Calculated properties

formula; symmetry; system; functional; PBEsol equilibrium volume [A^3/atom]; E_f (PBEsol) [eV atom⁻¹]
trigonal AlGeO₃; P3̄1m; compare: mixture; DFT-PBEsol; 11.73; -2.318